Tl2Bi4PtO8 [P-1] / HSE06+D3 / volume 17.7 Å³ per atom
MnFeCo2 [P4/nmm] / DFT (r2SCAN) / volume 11.8 Å³ per atom